Calculations on AsH2(tBu) adsorbed on bare Cu(111) (coverage 1.14 per nm², intact) with vdW-DF2 yield a length of the shortest adsorbate-to-surface As-Cu bond of 2.57 Å.